With transition-state theory on PBEsol with r²SCAN+rVV10's prefactor, we obtain for a single tantalum atom on the (111) face of iridium (remark: the same calculation in r2SCAN+rVV10 missed its lab check on barriers) a hop frequency per pathway in the easiest direction at 25 °C of 320 s⁻¹, a hop frequency per pathway in the easiest direction at 100 °C of 31000 s⁻¹, a hop frequency per pathway in the easiest direction at 250 °C of 5.8e+06 s⁻¹ and a hop frequency per pathway in the easiest direction at 400 °C of 1e+08 s⁻¹.
With transition-state theory on RPBE, we obtain for a single Ru adatom on Zn(0001) (remark: the same calculation in r2SCAN+rVV10 missed its lab check on barriers; the adatom is partly embedded, or the surface buckles under it; the prefactor is assumed, and may be tenfold off) a hop frequency per pathway in the easiest direction at 25 °C of 0.0020 s⁻¹, a hop frequency per pathway in the easiest direction at 100 °C of 3.2 s⁻¹, a hop frequency per pathway in the easiest direction at 250 °C of 16000 s⁻¹ and a hop frequency per pathway in the easiest direction at 400 °C of 1.9e+06 s⁻¹.